[SevenNet-l3i5 (machine-learned potential)] monoclinic ordered SnGe1.5Si0.5N4 (Pm), neutral vacant Sn site (VSn) (site 2 of 2), pure-element reservoirs, 28-atom supercell: E_f = 7.47 eV
[PBE] InGaAl2O6 (R3), neutral Al-on-In antisite, 40-atom cell, from the pure elements: E_f = -3.49 eV
[PET-OMat-S (machine-learned potential)] SnSb2Te4, neutral Sb-on-Sn antisite defect (SbSn) in a sheet, pure-element reservoirs, 28-atom supercell: E_f = 0.66 eV
[r²SCAN] tetragonal Ta3Al5 (P4/mmm), neutral vacant Ta site (VTa) (site 1 of 3), 32-atom simulation cell, Al-rich chemical potentials (remark: doubtful: it includes the strain energy of another functional's geometry): E_f = 1.62 eV